Calculated properties

Q: What does a learned potential, which relaxed it where DFT didn't give for CaRhHgH [P-6m2]?
A: The relaxed volume (MLIP only) is 16.66 Å3/atom, the MLIP formation energy of the MLIP-relaxed structure is -0.450 eV/atom and the distance to the convex hull for the structure optimised solely with a machine-learnt potential is 42 meV atom⁻¹.

Task: estimate the the learned potential PET-MAD, at its own relaxed structure and not DFT's result for orthorhombic GeOsS [#31].
Answer: relaxed volume (MLIP only) 16.09 Å3/atom, MLIP formation energy of the MLIP-relaxed structure -0.319 eV/atom and distance to the convex hull for the structure optimised solely with a machine-learnt potential -48 meV atom⁻¹